Simulation summary

YRhGe3 (space group P2/m) was studied in r2SCAN, where its PDOS(EF) of yttrium 4d orbitals per eV per atom of Y equals 0.60, its PDOS(EF) of rhodium 4d orbitals per eV per atom of Rh equals 0.51, its PDOS(EF) of germanium 4s orbitals per eV per atom of Ge equals 0.027 and its PDOS(EF) of germanium 4p orbitals per eV per atom of Ge equals 0.28. rhombohedral Y3La4CaSe8 (space group R-3m, No. 166) was studied in r2SCAN+rVV10, where its PDOS(EF) of calcium 3d orbitals per eV per atom of Ca equals 0.27, its PDOS(EF) of lanthanum 5d orbitals per eV per atom of La equals 1.06, its PDOS(EF) of lanthanum 4f orbitals per eV per atom of La equals 0.22, its PDOS(EF) of yttrium 4d orbitals per eV per atom of Y equals 0.75 and its PDOS(EF) of selenium 4p orbitals per eV per atom of Se equals 0.075. Within r2SCAN+rVV10, orthorhombic CoTb5Sb2 (space group Pnma, No. 62) is found to have a PDOS(EF) of terbium 5d orbitals per eV per atom of Tb of 0.47, a PDOS(EF) of cobalt 3d orbitals per eV per atom of Co of 0.23, a PDOS(EF) of antimony 5s orbitals per eV per atom of Sb of 0.004 and a PDOS(EF) of antimony 5p orbitals per eV per atom of Sb of 0.056. Within r2SCAN, orthorhombic GaCuV2 (space group Pmmm, No. 47) is found to have a PDOS(EF) of vanadium 3d orbitals per eV per atom of V of 0.69, a PDOS(EF) of copper 3d orbitals per eV per atom of Cu of 0.14, a PDOS(EF) of gallium 4s orbitals per eV per atom of Ga of 0.020 and a PDOS(EF) of gallium 4p orbitals per eV per atom of Ga of 0.15.